First-principles data

At the HSE06 hybrid DFT level, Si on C's site in 4H-SiC (P63mc) (on the quasi-cubic site of C, net spin 1 μB at charge +1 and 0 μB at charge 0) (remark: such barriers missed their lab check, and real ones can be far lower) shows a classical hole capture barrier at charge 0 from the configuration coordinate diagram of 0.00 eV and a Marcus barrier for valence-band hole capture by the 0 charge state of 0.00 eV.
At the HISS level, Y on Hf's site in HfO2 (Pca21) (net spin 1 μB at charge 0 and 0 μB at charge -1) (remark: the same atoms are lower as another defect; the carrier changes its orbital on the way; from an extrapolated curve; such barriers missed their lab check, and real ones can be far lower) shows a classical hole capture barrier at charge -1 from the configuration coordinate diagram of 0.01 eV.
At the DD-r²SCAN level, a vacancy of Ga in InGaZnO4 (P2/m) (with its cations ordered, net spin 1 μB at charge 0 and 0 μB at charge -1) (remark: one charge is never the lowest (negative U); the same atoms are lower as another defect; such barriers missed their lab check, and real ones can be far lower) shows a ΔEb for electron capture, q = 0 (classical, from potential energy curves along the configuration coordinate) of 0.00 eV, a Marcus barrier height for electron trapping at the defect with charge 0 of 0.00 eV and a Marcus barrier for valence-band hole capture by the -1 charge state of 0.13 eV.